Simulation summary

| compound | system | functional | remark | result |
|---|---|---|---|---|
| [Y(C₂H₄NO₂)(OH)(H₂O)₅]+ in water | dodecahedral, singlet, ligand bound by 1 amine N and 1 carboxyl O; ligand, in any protonation state: glycinate | ωB97M-V/SMD//B3LYP-D4 with no outer waters | - | HOMO energy -10.005 eV; LUMO energy (may be a diffuse state) 0.421 eV; continuum solvation energy -489.9 kJ/mol; dipole moment (about the center of mass) 22.64 D |
| [Ti(C₂O₄)₂(OH)(H₂O)]⁻ dissolved in water | distorted octahedral, singlet, ligand bound by 4 carboxyl O; ligand, in any protonation state: oxalate | ωB97M-V/SMD//B3LYP-D4 with no outer waters | - | HOMO energy -10.186 eV; LUMO energy (may be a diffuse state) -0.516 eV; continuum solvation energy -301.8 kJ/mol; dipole moment (about the center of mass) 15.87 D |
| [RuO₂(C₃H₃O₄)(OH)(H₂O)] (solvent: water) | trigonal bipyramidal, triplet, ligand bound by 1 carboxyl O, protonated at carboxyl O; ligand, in any protonation state: malonate | ωB97M-V/SMD//B3LYP-D4 with no outer waters | - | HOMO energy -10.336 eV; LUMO energy (may be a diffuse state) -2.194 eV; continuum solvation energy -135.3 kJ/mol; dipole moment 14.77 D |
| [Mn(C₅H₇O₂)(OH)(H₂O)₂] (solvent: water) | distorted trigonal bipyramidal, sextet, ligand bound by 2 carbonyl O; ligand, in any protonation state: acetylacetonate | ωB97M-V/SMD//B3LYP-D4 with no outer waters | - | HOMO energy -8.344 eV; LUMO energy (may be a diffuse state) 0.665 eV; continuum solvation energy -115.0 kJ/mol; dipole moment 6.13 D |
| [SiO(C₆H₅O)(OH)₂]⁻ dissolved in water | tetrahedral, singlet, ligand bound by 1 phenolic O; ligand, in any protonation state: phenolate | ωB97M-V/SMD//B3LYP-D4 with no outer waters | - | HOMO energy -8.511 eV; LUMO energy (may be a diffuse state) 0.831 eV; continuum solvation energy -300.8 kJ/mol; dipole moment (about the center of mass) 11.02 D |
| aqueous [SbOF₄(OH)]²⁻ ion | singlet state, octahedral geometry | ωB97M-V/SMD//B3LYP-D4 with no outer waters | - | HOMO energy -9.894 eV; LUMO energy (may be a diffuse state) 0.419 eV; continuum solvation energy -881.3 kJ/mol; dipole moment (about the center of mass) 5.74 D |
| [TiF₃(OH)(H₂O)₂]⁻ dissolved in water | doublet state, octahedral geometry | ωB97M-V/SMD//B3LYP-D4 with no outer waters | - | HOMO energy -7.010 eV; LUMO energy (may be a diffuse state) 0.711 eV; continuum solvation energy -350.8 kJ/mol; dipole moment (about the center of mass) 7.17 D |
| aqueous [MoO(C5H7O2)(OH)2(H2O)] | distorted octahedral, doublet, ligand bound by 2 carbonyl O; ligand, in any protonation state: acetylacetonate | ωB97M-V/SMD//B3LYP-D4 with no outer waters | - | HOMO energy -8.867 eV; LUMO energy (may be a diffuse state) -0.088 eV; continuum solvation energy -102.1 kJ/mol; dipole moment 8.39 D |
| aqueous [Ag(SO₄)(OH)]²⁻ ion | linear, singlet, ligand bound by 1 sulfuryl O; ligand, in any protonation state: sulfate | ωB97M-V/SMD//B3LYP-D4 with no outer waters | - | HOMO energy -8.996 eV; LUMO energy (may be a diffuse state) 0.783 eV; continuum solvation energy -859.1 kJ/mol; dipole moment (about the center of mass) 9.68 D |
| [MoO(C₄H₄O₆)(OH)(H₂O)₂] (solvent: water) | distorted octahedral, doublet, ligand bound by 1 alcohol O and 1 carboxyl O, protonated at alcohol O and carboxyl O; ligand, in any protonation state: L-tartrate | ωB97M-V/SMD//B3LYP-D4 with no outer waters | - | HOMO energy -8.945 eV; LUMO energy (may be a diffuse state) -0.199 eV; continuum solvation energy -135.8 kJ/mol; dipole moment 6.64 D |
| aqueous [Hf(C6H6NO6)(OH)(H2O)3] | dodecahedral, singlet, ligand bound by 1 amine N and 3 carboxyl O; ligand, in any protonation state: nitrilotriacetate | ωB97M-V/SMD//B3LYP-D4 with no outer waters | - | HOMO energy -10.124 eV; LUMO energy (may be a diffuse state) 0.571 eV; continuum solvation energy -280.0 kJ/mol; dipole moment 16.46 D |
| aqueous [Te(PO₄)(OH)₅]²⁻ ion | octahedral, singlet, ligand bound by 1 phosphoryl O; ligand, in any protonation state: phosphate | ωB97M-V/SMD//B3LYP-D4 with no outer waters | - | HOMO energy -9.342 eV; LUMO energy (may be a diffuse state) -0.184 eV; continuum solvation energy -901.3 kJ/mol; dipole moment (about the center of mass) 21.80 D |
| aqueous [Te(C4H3O6)(OH)4]⁻ | octahedral, singlet, ligand bound by 2 alcohol O, protonated at carboxyl O; ligand, in any protonation state: L-tartrate | ωB97M-V/SMD//B3LYP-D4 with no outer waters | - | HOMO energy -9.678 eV; LUMO energy (may be a diffuse state) -0.546 eV; continuum solvation energy -300.0 kJ/mol; dipole moment (about the center of mass) 16.71 D |
| [Zr(P₂O₇)(H₂O)₆] (solvent: water) | square antiprismatic, singlet, ligand bound by 2 phosphoryl O; ligand, in any protonation state: pyrophosphate | ωB97M-V/SMD//B3LYP-D4 with no outer waters | - | HOMO energy -10.013 eV; LUMO energy (may be a diffuse state) 0.459 eV; continuum solvation energy -635.0 kJ/mol; dipole moment 46.63 D |
| [La(H₃SiO₄)(OH)(H₂O)₆]+ in water | square antiprismatic, singlet, ligand bound by 1 O, protonated at O ×3; ligand, in any protonation state: silicate | ωB97M-V/SMD//B3LYP-D4 with no outer waters | - | HOMO energy -10.276 eV; LUMO energy (may be a diffuse state) 0.313 eV; continuum solvation energy -525.0 kJ/mol; dipole moment (about the center of mass) 25.61 D |
| aqueous [Rh(SO4)(H2O)5]⁺ | octahedral, singlet, ligand bound by 1 sulfuryl O; ligand, in any protonation state: sulfate | ωB97M-V/SMD//B3LYP-D4 with no outer waters | - | HOMO energy -10.406 eV; LUMO energy (may be a diffuse state) -0.369 eV; continuum solvation energy -544.9 kJ/mol; dipole moment (about the center of mass) 26.26 D |
| [Bi(NO₃)(OH)(H₂O)₅]+ in water | distorted pentagonal bipyramidal, singlet, ligand bound by 1 O; ligand, in any protonation state: nitrate | ωB97M-V/SMD//B3LYP-D4 with no outer waters | - | HOMO energy -10.197 eV; LUMO energy (may be a diffuse state) 0.510 eV; continuum solvation energy -447.6 kJ/mol; dipole moment (about the center of mass) 17.84 D |
| aqueous [Pt(NH2OH)2(H2O)2]²⁺ | square planar, singlet, ligand bound by 2 amine N, protonated at O on N ×2; ligand, in any protonation state: hydroxylamine | ωB97M-V/SMD//B3LYP-D4 with no outer waters | - | HOMO energy -10.128 eV; LUMO energy (may be a diffuse state) 0.492 eV; continuum solvation energy -915.7 kJ/mol; dipole moment (about the center of mass) 5.62 D |
| Cu(HO₂)(H₂O)₅²⁺ (aq) | octahedral, triplet, ligand bound by 1 OH, protonated at coordinated O; ligand, in any protonation state: peroxide | ωB97M-V/SMD//B3LYP-D4 with no outer waters | a ligand is largely a radical, so the oxidation state is only formal | HOMO energy -10.791 eV; LUMO energy (may be a diffuse state) -1.262 eV; continuum solvation energy -959.0 kJ/mol; dipole moment (about the center of mass) 11.02 D |
| aqueous [In(C4H4O6)(OH)(H2O)4] | octahedral, singlet, ligand bound by 1 carboxyl O, protonated at alcohol O ×2; ligand, in any protonation state: L-tartrate | ωB97M-V/SMD//B3LYP-D4 with no outer waters | - | HOMO energy -9.814 eV; LUMO energy (may be a diffuse state) 0.229 eV; continuum solvation energy -221.9 kJ/mol; dipole moment 13.35 D |